Calculated properties

- La3InO6 in Cmc21: r2SCAN single-crystal elastic constant C44 38.1 GPa, single-crystal elastic constant C55 37.1 GPa, single-crystal elastic constant C66 36.0 GPa
- CdAs2 in P21/c: r2SCAN+rVV10 single-crystal elastic constant C46 4.0 GPa
- intermetallic Ti3Fe2Al3 in #189: r2SCAN single-crystal elastic constant C11 227 GPa, single-crystal elastic constant C12 72.6 GPa, single-crystal elastic constant C13 62.4 GPa, single-crystal elastic constant C33 175 GPa, single-crystal elastic constant C44 76.4 GPa
- YAsP4 in #11: r2SCAN single-crystal elastic constant C11 114 GPa, single-crystal elastic constant C12 38.0 GPa, single-crystal elastic constant C13 35.3 GPa, single-crystal elastic constant C22 158 GPa, single-crystal elastic constant C23 39.0 GPa, single-crystal elastic constant C33 145 GPa
- Sr8AsP5 in #82: r2SCAN+rVV10 single-crystal elastic constant C11 89.4 GPa, single-crystal elastic constant C12 21.2 GPa, single-crystal elastic constant C13 21.2 GPa, single-crystal elastic constant C33 92.0 GPa, single-crystal elastic constant C44 19.0 GPa, single-crystal elastic constant C66 17.1 GPa
- SrMgSi2 in Pnma: r2SCAN single-crystal elastic constant C44 38.8 GPa, single-crystal elastic constant C55 45.3 GPa, single-crystal elastic constant C66 44.7 GPa
- AlZr3N2 in P63/mmc: r2SCAN single-crystal elastic constant C11 345 GPa, single-crystal elastic constant C12 90.3 GPa, single-crystal elastic constant C13 107 GPa, single-crystal elastic constant C33 299 GPa, single-crystal elastic constant C44 131 GPa
- intermetallic Sc4Pd5Au in #12: r2SCAN single-crystal elastic constant C46 -0.5 GPa
- CoAsTe in #14: r2SCAN single-crystal elastic constant C46 -20.8 GPa
- C10H6Br4Cl2CoN2 in #117: r2SCAN+rVV10 single-crystal elastic constant C11 35.6 GPa, single-crystal elastic constant C12 9.7 GPa, single-crystal elastic constant C13 10.0 GPa, single-crystal elastic constant C33 40.6 GPa, single-crystal elastic constant C44 7.7 GPa, single-crystal elastic constant C66 14.7 GPa
- intermetallic Ta3In in #123: r2SCAN single-crystal elastic constant C11 256 GPa, single-crystal elastic constant C12 150 GPa, single-crystal elastic constant C13 122 GPa, single-crystal elastic constant C33 234 GPa, single-crystal elastic constant C44 101 GPa, single-crystal elastic constant C66 108 GPa
- TaNi2Te3 (tantalum nickel telluride) in #11: r2SCAN+rVV10 single-crystal elastic constant C46 10.2 GPa